DFT results

Formula & Space group & Case & Theory & Remark & Work function [eV] \\
\hline
PdNiCu$_2$ & R$\bar{3}$m & (11$\bar{2}$0)-oriented surface, 6.5-Å-thick slab & hybrid DFT (HSE06) & doubtful & 4.28 \\